Calculated properties

HISS gives N on O's site near the interface of amorphous HfO2 on amorphous InGa3Zn2O8 (5.5 Å into the amorphous HfO2 from interface 1, at a site bonded to 4 Hf) (remark: one site in one model; includes a wider rearrangement of the stack; the same calculation in HSE06 missed its lab check) a transition level above valence band of amorphous InGa3Zn2O8 (+2/-1) of 3.22 eV.